| Formula | Symmetry | System | Method | Result | expt. |
|---|---|---|---|---|---|
| F₃O₃SeTa | P3 | - | vdW-DF-cx | mass density 5.17 g/cm³ | - |
| W-Re compound WRe | Cmme | - | r2SCAN meta-GGA | mass density 20.01 g/cm³; E_hull (compound itself excluded from the hull) 136 meV per atom; atomization energy per atom 7.63 eV atom⁻¹; N(EF) 0.77 per eV per atom | - |
| As₃Ho₂O₁₂Tl | I4₁/a | - | r2SCAN+rVV10 | mass density 7.68 g/cm³; E_hull (compound itself excluded from the hull) 1 meV per atom | - |
| magnesium zirconium nitride MgZrN₂ | I4₁/amd | - | r2SCAN meta-GGA | mass density 5.21 g/cm³; E_hull (compound itself excluded from the hull) -112 meV per atom; atomization energy per atom 5.85 eV atom⁻¹ | - |
| thallium tantalum fluoride TlTaF₆ | Ia3̄ | - | r2SCAN meta-GGA | mass density 5.75 g/cm³; E_hull (compound itself excluded from the hull) 8 meV per atom; atomization energy per atom 5.11 eV atom⁻¹ | - |
| LaTh2C6 | C2/c | - | r2SCAN meta-GGA | mass density 7.71 g/cm³; E_hull (compound itself excluded from the hull) 7 meV per atom; atomization energy per atom 7.19 eV atom⁻¹; N(EF) 0.33 per eV per atom | - |
| Hf-Ga-Al compound HfGaAl₂ | P4/mmm | - | r2SCAN meta-GGA | mass density 7.53 g/cm³; atomization energy per atom 4.49 eV atom⁻¹; N(EF) 0.413 per eV per atom | - |
| calcium magnesium oxide CaMg₄O₅ | I4/m | - | r2SCAN meta-GGA | mass density 3.51 g/cm³; E_hull (compound itself excluded from the hull) 85 meV per atom; atomization energy per atom 5.25 eV atom⁻¹ | - |
| GaHfSe3 | R3m | - | r2SCAN+rVV10 | mass density 6.47 g/cm³; E_hull (compound itself excluded from the hull) 0 meV per atom; atomization energy per atom 4.76 eV atom⁻¹ | - |
| NaNi2AlO6 | Pnma | - | r2SCAN+U+rVV10 | mass density 4.82 g/cm³; E_hull (compound itself excluded from the hull) 54 meV per atom | - |
| N₂OZr₂ | Ibca | - | r2SCAN meta-GGA | mass density 5.77 g/cm³; E_hull (compound itself excluded from the hull) 11 meV per atom; atomization energy per atom 7.14 eV atom⁻¹ | - |
| potassium neodymium sulfide KNdS₂ | R3̄m | - | r2SCAN+rVV10 | mass density 3.74 g/cm³; E_hull (compound itself excluded from the hull) -163 meV per atom | - |
| B₂Ba₂CaN₄ | C2/m | - | r2SCAN+rVV10 | mass density 4.25 g/cm³; E_hull (compound itself excluded from the hull) -2 meV per atom; atomization energy per atom 5.59 eV atom⁻¹ | - |
| Al₂₄HOsRe₂₃Si₂₄ | P1 | no spin | r2SCAN meta-GGA | mass density 9.90 g/cm³; atomization energy per atom 5.67 eV atom⁻¹ | - |
| KMg2PTe | C2/m | - | r2SCAN meta-GGA | mass density 2.88 g/cm³; E_hull (compound itself excluded from the hull) 48 meV per atom; atomization energy per atom 2.97 eV atom⁻¹ | - |
| strontium silver zirconium oxide Sr₁₆AgZr₇O₃₂ | P1̄ | - | r2SCAN0 | mass density 5.22 g/cm³; E_hull (compound itself excluded from the hull) 46 meV per atom | - |
| rubidium magnesium oxide Rb₄MgO₃ | P2₁/c | - | r2SCAN+rVV10 | mass density 3.95 g/cm³; atomization energy per atom 3.24 eV atom⁻¹ | - |
| F₆Nb₅S₆ | C2/c | - | r2SCAN+rVV10 | mass density 4.30 g/cm³; E_hull (compound itself excluded from the hull) 99 meV per atom; atomization energy per atom 5.49 eV atom⁻¹; N(EF) 0.38 per eV per atom | - |
| Ni-Cu-Zn compound NiCu₄Zn | P6̄ | - | r2SCAN meta-GGA | mass density 9.10 g/cm³; E_hull (compound itself excluded from the hull) 38 meV per atom; atomization energy per atom 3.66 eV atom⁻¹; N(EF) 0.40 per eV per atom | - |
| TlAgF2 | R-3m | - | r2SCAN meta-GGA | mass density 8.42 g/cm³; E_hull (compound itself excluded from the hull) 69 meV per atom; atomization energy per atom 3.17 eV atom⁻¹ | - |
| Ba₆HfMnMo₂O₁₈Zn₂ | I4/mmm | - | r2SCAN meta-GGA | mass density 6.94 g/cm³; E_hull (compound itself excluded from the hull) 25 meV per atom; atomization energy per atom 5.66 eV atom⁻¹ | - |
| sodium manganese iridium arsenide NaMn₇Ir₆As | P4/nmm | - | r2SCAN meta-GGA | mass density 12.32 g/cm³; E_hull (compound itself excluded from the hull) 67 meV per atom; atomization energy per atom 5.07 eV atom⁻¹; N(EF) 0.45 per eV per atom | - |
| V-Ag compound V₅Ag | P4/nmm | - | r2SCAN meta-GGA | mass density 6.99 g/cm³; atomization energy per atom 4.33 eV atom⁻¹; N(EF) 1.044 per eV per atom | - |
| dilead trioxide (Pb₂O₃) | P2₁/c | - | r2SCAN meta-GGA | mass density 8.66 g/cm³; E_hull (compound itself excluded from the hull) 32 meV per atom; atomization energy per atom 3.91 eV atom⁻¹ | density = 10.05 g/cm³ (monoclinic) |